formula & symmetry & case & expt. & functional & remark & surface energy [J/m2] \\
\hline
ScLuO$_{3}$(001) & C2/m & 17.6 Å film & - & MACE-MPA-0 (machine-learned potential) & - & 0.86 \\
GeSiCSn & R3m & (11-20) surface, 5.6 Å film & - & PBE & doubtful: it includes the strain energy of another functional's geometry & 1.08 \\
PbCdTe$_{2}$(10$\bar{1}$0) & R$\bar{3}$m & 7.8 Å film & - & PBEsol & doubtful: it includes the strain energy of another functional's geometry & 0.35 \\
Ti$_{2}$ZnSn(110) & Pmmm & 4.7 Å film & - & PET-OMAD-S (machine-learned potential) & - & 1.34 \\
ThCo$_{2}$Si$_{2}$(100) & I4/mmm & 8.0 Å film & - & rVV10 & doubtful: it includes the strain energy of another functional's geometry & 1.84 \\
alpha-cristobalite-like carbon dioxide(100) & - & 4.0 Å film & - & LDA & doubtful: it includes the strain energy of another functional's geometry & -0.13 \\
Nb$_{2}$CrMnP$_{2}$(100) & Pmn2$_{1}$ & 3.5 Å film & - & PBEsol & - & 2.68 \\
InAlS$_{3}$(11$\bar{2}$0) & R3c & 12.7 Å film & - & LDA & doubtful: it includes the strain energy of another functional's geometry & 0.75 \\
L10 NiCu & P4/mmm & (110) surface, 14.2 Å film & - & EAM (force field) & - & 2.67 \\
L10 NiFe(101) & P4/mmm & 10.3 Å film & - & PBE & - & 2.14 \\
CaZn$_{2}$Sb$_{2}$(11$\bar{2}$0) & P$\bar{3}$m1 & 9.0 Å film & - & PBE & - & 0.43 \\
B20 RhGe & P213 & (001) surface, 4.8 Å film & - & PBE & doubtful: it includes the strain energy of another functional's geometry & 1.02 \\
C11b molybdenum disilicide(001) & - & 3.9 Å film & - & SevenNet-0 (machine-learned potential) & - & 1.57 \\
titanium orthosilicate (TiSiO$_{4}$) & Cmmm & (100) surface, 6.3 Å film & - & BLYP & doubtful: it includes the strain energy of another functional's geometry & 0.28 \\
silver (Ag) & - & (111) surface, 12.0 Å film & Ag (Fm-3m): mean surface energy 1.13 J/m² & PBE & - & 0.74 \\
Ti2SeS & P-6m2 & (11-20) surface, 11.5 Å film & - & PET-OMat-S (machine-learned potential) & - & 0.91 \\
rock-salt ZrN & Fm-3m & (001) surface, 6.9 Å film & - & LDA & - & 1.81 \\
LaNiSi & I41md & (110) surface, 4.4 Å film & - & LDA & - & 1.36 \\
Ag2F & P-3m1 & (10-10) surface, 12.5 Å film & - & SevenNet-l3i5 (machine-learned potential) & - & 0.62 \\
ordered Ge$_{0.5}$Sn$_{0.5}$O$_{2}$(001) & P2$_{1}$/c & 7.7 Å film & - & PBE+D3 & doubtful: it includes the strain energy of another functional's geometry & 1.59 \\
CdMgSSe(11$\bar{2}$0) & R3m & 8.4 Å film & - & PBE & - & 0.39 \\
Sc$_{2}$Ta$_{2}$GaAs(110) & F222 & 6.8 Å film & - & r2SCAN & - & 1.98 \\
Ca2AgSi & Amm2 & (010) surface, 3.9 Å film & - & PBE & - & 0.65 \\
MgMnMo$_{2}$N$_{4}$(11$\bar{2}$0) & P$\bar{3}$m1 & 5.7 Å film & - & r2SCAN & doubtful: it includes the strain energy of another functional's geometry & 2.75 \\
Y$_{4}$CdAs$_{4}$S(11$\bar{2}$0) & R3m & 9.0 Å film & - & PET-MAD-S 1.6 (machine-learned potential) & - & 0.71 \\
ordered PbSe$_{0.6}$Te$_{0.4}$(100) & C2/m & 6.4 Å film & - & LDA & doubtful: it includes the strain energy of another functional's geometry & 0.55 \\
ordered CaSe$_{0.5}$Te$_{0.5}$(11$\bar{2}$0) & R3m & 9.5 Å film & - & PBEsol & - & 0.39 \\
ordered Ta$_{0.5}$Nb$_{0.5}$P(010) & Pc & 18.7 Å film & - & RPBE & doubtful: it includes the strain energy of another functional's geometry & 2.02 \\
CdHg$_{2}$SeTe$_{2}$(11$\bar{2}$0) & P3m1 & 9.2 Å film & - & r2SCAN & - & 0.17 \\
ordered TiSi$_{0.5}$Ge$_{0.5}$(010) & C2/m & 7.3 Å film & - & PBEsol & - & 1.81 \\
orthorhombic lithium magnesium nitride(001) & - & 10.0 Å film & - & MACE-MPA-0 (machine-learned potential) & - & 1.63 \\
L10 NiMn(110) & P4/mmm & 12.3 Å film & - & MACE-MPA-0 (machine-learned potential) & - & 1.70 \\